Computed values

Within HSE06 ΔSCF on r2SCAN+rVV10 geometries, a C atom (in C3H8ClOSi; bonded to 3 H and C) of the adsorbed product of the step O-Si(nPr)Cl2* + H2O → O-Si(nPr)Cl(OH)* + HCl (earlier: Si(nPr)Cl3 binds at O-H and loses Cl as HCl) on low-cristobalite SiO2 (101) facet terminated by single silanols at 4.9/nm² (θ = 0.61 nm⁻²) (remark: its lab check passed, but had no case like this; the product may have lower forms) is found to have a BE(C 1s) relative to E_vac of the surface prior to adsorption (single-line experimental calibration) of 289.96 eV.